Simulation summary

According to r²SCAN, an Al interstitial defect in Gd3Y13O24 in P1 has a binding energy Eb of one inserted Al atom of -4.00 eV, a single-Al insertion potential of -1.33 V, a ΔV_rel(Al_i) of 16.5 Å³ and a change in total magnetic moment of the cell on adding one Al atom of 1 μ_B. According to r²SCAN+rVV10, the LaGaBi2(11-21) surface in P6/mmm has a surface energy σ of 0.88 J/m². At the derived from the study of a defect (r²SCAN, against HSE06's band edges), and from the study of self-trapping (r²SCAN, with the carrier's self-interaction removed) level, a H interstitial defect in BaSr3Ti4O12 in I4mm shows an energy change on substituting a proton for a hole of -1.02 eV. At the HSE06 level, Tl2SnSe4 in Ama2 shows a calculated direct gap Eg^dir of 1.85 eV and a calculated band gap in the presence of spin-orbit coupling of 1.65 eV.